Simulation summary

trigonal SnO2 (10-10) (P3_121), 7.6 Å thick
functional: DFT (PBEsol)
surface energy: 0.7 J/m²

tetragonal TiNbO4 (100) (P-42_1m), 7.0 Å thick
functional: MACE-MPA-0 (machine-learned potential)
surface energy: 0.7 J/m²

m-HfO2 (001), 5.3 Å thick
functional: DFT (r2SCAN)
remark: doubtful: it includes the strain energy of another functional's geometry
surface energy: 1.4 J/m²

AlN (F-43m), (110) surface, 10.8 Å film
functional: DFT (PBEsol)
surface energy: 2.4 J/m²

orthorhombic In3AsSb2 (010) (Imm2), 20.7 Å thick
functional: PBE+D3
surface energy: 0.5 J/m²

tetragonal MgHg2 (110) (I4/mmm), 10.8 Å thick
functional: SevenNet-0 (machine-learned potential)
surface energy: 0.2 J/m²

hexagonal TiAl (11-20) (P-6m2), 8.6 Å thick
functional: EAM (force field)
surface energy: 1.3 J/m²

cotunnite-type CaH2 (010), 7.1 Å thick
functional: DFT (PBE)
remark: doubtful: it includes the strain energy of another functional's geometry
surface energy: 0.7 J/m²